Calculated properties

According to ωB97M-V/SMD//B3LYP-D4, the aqueous cleavage of the Si-N bond of SiF3-NHCH3 (a cluster model of SiCN) by water (helped by H3PO4) (3 further explicit waters, etchant at 1 mol/L, associative path) (remark: this method missed its lab check; ωB97M-V's Si-N barriers are far below those from measured etch rates) has an activation free energy at 25 °C (largest rise from the reactants or any earlier minimum) of 61.8 kJ mol⁻¹ and a log10 of the pseudo-first-order Eyring rate constant per bond in s⁻¹ at 25 °C and 1 mol/L etchant of 2.0.
According to r²SCAN-D4/SMD//B3LYP-D4, the aqueous cleavage of the Si-H bond in SiH₂(NH₂)-H (cluster model of H-rich nitride or polysilazane) by OH⁻ (3 additional explicit water molecules, 1 M etchant, associative pathway, not the lowest path found) (remark: this method missed its lab check) has an activation free energy at 25 °C (largest rise from the reactants or any earlier minimum) of 47.0 kJ mol⁻¹.